Simulation summary

| crystal | symmetry | method | remark | formation enthalpy [eV/atom] |
|---|---|---|---|---|
| AlInGa2PSb3 | Pm | LDA | doubtful: it includes the strain energy of another functional's geometry | -0.13 |
| Bi₂Ca₃Sb | No. 193 | vdW-DF-cx | doubtful: it includes the strain energy of another functional's geometry | -0.88 |
| Pt₄Co₂Mn₃Fe | No. 38 | PBEsol | not the ground state | -0.01 |
| Zn₇S₃Te₃Se | No. 8 | MACE-MPA-0 (machine-learned potential) | - | -0.62 |
| RhPoAt | C2/m | r2SCAN+D3(BJ)-ATM+SOC | doubtful: it includes the strain energy of another functional's geometry | -0.12 |
| ordered HgGeP₀.₅As₁.₅ | No. 5 | HSE06 | doubtful: it includes the strain energy of another functional's geometry | -0.03 |
| ordered CdSe₀.₂S₀.₄Te₀.₄ | No. 8 | TPSS | doubtful: it includes the strain energy of another functional's geometry | -0.50 |
| Ba2CaMgCd2P2As2 | Cm | PET-MAD-S 1.6 (machine-learned potential) | - | -1.02 |